When Y4STe5 (C2/m, No. 12) (with the lattice vectors of Sc4STe5) is calculated with HISS, the theoretical bandgap is 0.00 eV.

We ran r2SCAN on PuCo3 (R-3m, No. 166) (+0.5% biaxial strain parallel to (0001)) and found that its net magnetic moment μ is 1.93 μ_B/atom.

We ran PBEsol on Y3Ni2MnAl3 (P-62m) (spins parallel) and found that its V/N is 18.0 Å^3/atom.

We ran N12 on LaAu4In2 (I4/mmm, No. 139) and found that its mean density of states in a window of roughly ±0.2 eV centred on E_F is 0.342 states/eV per atom.